compound & space group & functional & result \\
\hline
As1 B1 In1 Sb1 & P3m1, No. 156 & PET-MAD-S 1.6 (machine-learned potential) & bulk modulus 67 GPa \\
Ba1 C1 Cl1 Hf1 & R3m, No. 160 & revTPSS & calculated band gap 0.00 eV \\